Simulation summary

o-HfO2 [Pca21], Ti(Hf), charge +1, spin 1/2, about C1 symmetry, nucleus: Hf with 7 O at 2.09 to 2.23 Å, 2.13 Å from the atom with the most spin / DD-PBE0 on HSE06 geometries (remark: hardly checked against measurements for such a metal; a lower, rearranged state exists; the electron may be partly the host's own; the isotropic part lacks core polarization) / isotropic ¹⁷⁷Hf hyperfine coupling a -16.0 MHz / axial ¹⁷⁷Hf hyperfine coupling b (A∥ = a + 2b) -0.51 MHz